[DFT (r2SCAN)] underdense amorphous InGaZnO4 of density 5.24 g/cm³, Zn atom (with a share of the trapped electrons; neighbours O at 1.90, 1.93, 1.97 and 2.24 Å; nearest metal Ga at 3.19 Å; 2.46 Å from the defect) at an O vacancy (charge 0; the missing O was bonded to 2 In and 2 Zn; nearest metals In at 1.8 Å, In at 2.2 Å, Zn at 2.5 Å and Zn at 2.6 Å) (remark: not checked against measurements; a learned potential made the glass; with the core hole its sign may differ): initial-state contribution to the Zn 1s binding energy shift from the average over Zn atoms in the defect-free film = 0.40 eV, initial-state chemical shift of the Zn 1s XPS binding energy from the same atom's defect-free value = -0.02 eV
[DFT (r2SCAN)] a-In–Ga–Zn–O with cation ratio In:Ga:Zn = 5:1:6, Zn atom (bonded to 4 O; 3.39 Å from the defect) at interstitial H (charge -1; as H on metal; nearest metals Zn at 1.9 Å, In at 2.0 Å, In at 2.2 Å, Zn at 3.2 Å and Ga at 3.3 Å) (remark: not checked against measurements; a learned potential made the glass; usually not the lowest form at this charge; without the cell's charged background, about 0.2 eV higher per unit of positive charge; with the core hole its sign may differ): initial-state contribution to the Zn 1s binding energy shift from the average over Zn atoms in the defect-free film = 0.17 eV, initial-state chemical shift of the Zn 1s XPS binding energy from the same atom's defect-free value = -0.02 eV
[DFT (r2SCAN)] a-In–Ga–Zn–O with cation ratio In:Ga:Zn = 1:3:2, Zn atom (bonded to 4 O; 2.95 Å from the defect) at an O vacancy holding one H (charge +1; as H on metal; the missing O was bonded to 1 In, 1 Ga and 2 Zn; nearest metals Ga at 1.7 Å, Zn at 2.1 Å, Zn at 2.3 Å, In at 2.8 Å and Ga at 3.5 Å) (remark: not checked against measurements; a learned potential made the glass; without the cell's charged background, about 0.2 eV higher per unit of positive charge; with the core hole its sign may differ): initial-state contribution to the Zn 1s binding energy shift from the average over Zn atoms in the defect-free film = 0.00 eV, initial-state chemical shift of the Zn 1s XPS binding energy from the same atom's defect-free value = 0.00 eV
[DFT (r2SCAN)] a-In–Ga–Zn–O with cation ratio In:Ga:Zn = 1:1:2, Zn atom (bonded to 5 O; to 4 O without the defect; 4.00 Å from the defect) at an O vacancy holding one H (charge -1; as H on metal; the missing O was bonded to 1 In, 1 Ga and 2 Zn; nearest metals In at 1.7 Å, In at 2.1 Å, Zn at 2.2 Å, Ga at 2.7 Å and Zn at 3.2 Å) (remark: not checked against measurements; a learned potential made the glass; metals trap two of the electrons, and in HSE06 such forms are almost never as stable as charge +1; includes a lasting rearrangement of the glass; without the cell's charged background, about 0.2 eV higher per unit of positive charge; with the core hole its sign may differ): initial-state contribution to the Zn 1s binding energy shift from the average over Zn atoms in the defect-free film = 0.10 eV, initial-state chemical shift of the Zn 1s XPS binding energy from the same atom's defect-free value = -0.06 eV
[DFT (r2SCAN)] a-In–Ga–Zn–O with cation ratio In:Ga:Zn = 1:1:4, Zn atom (bonded to 4 O; 3.80 Å from the defect) at an O vacancy (charge 0; the missing O was bonded to 1 Ga and 2 Zn; nearest metals Ga at 1.5 Å, Zn at 1.7 Å, Zn at 1.7 Å, Zn at 3.4 Å and Zn at 3.4 Å) (remark: not checked against measurements; a learned potential made the glass; with the core hole its sign may differ): initial-state contribution to the Zn 1s binding energy shift from the average over Zn atoms in the defect-free film = 0.24 eV, initial-state chemical shift of the Zn 1s XPS binding energy from the same atom's defect-free value = -0.08 eV
[DFT (r2SCAN)] a-InZnO (In:Zn = 1:3), Zn atom (bonded to 4 O; 2.73 Å from the defect) at an O vacancy holding one H (charge +1; as H on metal; the missing O was bonded to 2 In and 2 Zn; nearest metals In at 2.1 Å, Zn at 2.2 Å, In at 2.5 Å, Zn at 2.7 Å and Zn at 2.7 Å) (remark: not checked against measurements; a learned potential made the glass; without the cell's charged background, about 0.2 eV higher per unit of positive charge; with the core hole its sign may differ): initial-state contribution to the Zn 1s binding energy shift from the average over Zn atoms in the defect-free film = -0.11 eV, initial-state chemical shift of the Zn 1s XPS binding energy from the same atom's defect-free value = 0.15 eV
[DFT (r2SCAN)] a-In–Ga–Zn–O with cation ratio In:Ga:Zn = 1:3:6, Zn atom (bonded to 4 O; 3.70 Å from the defect) at an O vacancy holding one H (charge +1; as H on metal; the missing O was bonded to 2 Ga and 2 Zn; nearest metals Ga at 1.9 Å, Zn at 2.1 Å, Zn at 2.5 Å, Ga at 3.0 Å and Zn at 3.1 Å) (remark: not checked against measurements; a learned potential made the glass; without the cell's charged background, about 0.2 eV higher per unit of positive charge; with the core hole its sign may differ): initial-state contribution to the Zn 1s binding energy shift from the average over Zn atoms in the defect-free film = -0.30 eV, initial-state chemical shift of the Zn 1s XPS binding energy from the same atom's defect-free value = -0.03 eV
[DFT (r2SCAN)] a-In–Ga–Zn–O with cation ratio In:Ga:Zn = 2:1:2, Zn atom (bonded to 4 O; 3.42 Å from the defect) at an O vacancy (charge +2; the missing O was bonded to 3 In; nearest metals In at 2.5 Å, In at 2.5 Å, In at 2.5 Å, In at 3.3 Å and Zn at 3.4 Å) (remark: not checked against measurements; a learned potential made the glass; includes a lasting rearrangement of the glass; without the cell's charged background, about 0.2 eV higher per unit of positive charge; with the core hole its sign may differ): initial-state contribution to the Zn 1s binding energy shift from the average over Zn atoms in the defect-free film = -0.07 eV, initial-state chemical shift of the Zn 1s XPS binding energy from the same atom's defect-free value = -0.16 eV
[DFT (r2SCAN)] amorphous In-Zn oxide (In:Zn = 1:1), Zn atom (bonded to 4 O; 3.30 Å from the defect) at an O vacancy (charge +2; the missing O was bonded to 3 In; nearest metals In at 1.9 Å, In at 2.1 Å, In at 2.6 Å, Zn at 2.9 Å and Zn at 3.3 Å) (remark: not checked against measurements; a learned potential made the glass; without the cell's charged background, about 0.2 eV higher per unit of positive charge; with the core hole its sign may differ): initial-state contribution to the Zn 1s binding energy shift from the average over Zn atoms in the defect-free film = 0.41 eV, initial-state chemical shift of the Zn 1s XPS binding energy from the same atom's defect-free value = 0.18 eV
[DFT (r2SCAN)] a-In–Ga–Zn–O with cation ratio In:Ga:Zn = 2:1:1, Zn atom (neighbours O at 1.90, 1.91, 2.05 and 2.31 Å; nearest metal Ga at 3.21 Å; 3.06 Å from the defect) at an O vacancy (charge +2; the missing O was bonded to 3 In and 1 Zn; nearest metals In at 2.1 Å, In at 2.4 Å, Zn at 2.5 Å, In at 2.8 Å and Zn at 3.1 Å) (remark: not checked against measurements; a learned potential made the glass; includes a lasting rearrangement of the glass; without the cell's charged background, about 0.2 eV higher per unit of positive charge; with the core hole its sign may differ): initial-state contribution to the Zn 1s binding energy shift from the average over Zn atoms in the defect-free film = 0.08 eV, initial-state chemical shift of the Zn 1s XPS binding energy from the same atom's defect-free value = -0.24 eV